revPBE predicts that Tl2SrPbI6 (C2/m) (remark: doubtful: it includes the strain energy of another functional's geometry) has a ΔH_f of -1.02 eV per atom.